DFT-HSE06 gives SnGe4C (space group I-4m2) (remark: doubtful: the cell is unstable against strain in DFT) a second-order elastic constant C44 of 58.99 GPa, a polycrystalline Poisson's ratio ν (Hill average) of 0.254, a Vickers hardness predicted by an empirical model of 7.314 GPa, a longitudinal wave velocity of the polycrystalline aggregate of 5.082 km/s, a transverse sound velocity v_t of the polycrystalline aggregate of 2.919 km/s and a Debye temperature from elastic constants of 352.7 K.